First-principles data

N_O defect near the interface between amorphous Al2O3 and the amorphous InGaZn4O7 beneath it, d = 6.4 Å from interface 1 into a-InGaZn4O7, first shell 1 Ga / 1 In / 2 Zn by DFT-r2SCAN (remark: one site in one model; a metastable level in HSE06; the glass itself may hold the carrier; includes a wider rearrangement of the stack; not converged with the cell's size; the same calculation in HSE06 missed its lab check) -> +3/+2 trap level above the valence band edge of amorphous InGaZn4O7 0.42 eV